CeIrCoO6 (P312) by MACE-MPA-0 (machine-learned potential) => bulk elastic modulus 147 GPa